First-principles data

When a (010) film of MgIn3Sn2 (about 14 Å thick (on the ordered crystal's own axes)) is calculated with TM, the work function φ is 4.11 eV.
When the (0001) surface of Mg4In3 (space group P63/m) (7.9 Å film) is calculated with DFT-r2SCAN, the work function φ is 3.83 eV.
When a two-dimensional crystal of MoTaTe4 is calculated with DFT (LDA), the work function φ is 5.09 eV.
When the (10-10) surface of Zr3PdAu2Zn3 (space group P-62m) (6.4 Å film) is calculated with HISS, the work function φ is 4.21 eV.
We ran PBEsol+D3(BJ) on a slab model of the (001) surface of InCuAu (thickness ≈ 14 Å, indices referred to the ordered cell) and found that its work function φ is 4.35 eV.
When the (110) surface of MgRuNiAl (space group F-43m) (8.4 Å film) is calculated with optB86b-vdW, the work function φ is 4.48 eV.
We ran r2SCAN+SOC on the (10-10) facet of beta-Nb2C (space group No. 162) (slab thickness = 10.9 Å) and found that its work function φ is 3.52 eV.
We ran DFT-r2SCAN on a slab model of the (110) surface of AgAuMg2 (thickness ~9 Å, Cd replacing the outermost Ag atoms) (remark: doubtful: the k-mesh, or the interpolation on it, may be too coarse) and found that its work function φ is 4.16 eV.